Simulation summary

| formula | space group | theory | shortest wavelength with anomalous dispersion in a waveguide [nm] |
|---|---|---|---|
| Zn(N3)2 (zinc azide) | No. 5 | MPB, on r2SCAN with the gap of HSE06 | 725 |
| wurtzite ZnS | P63mc | MPB, on r2SCAN+rVV10 with the gap of HSE06 | 642 |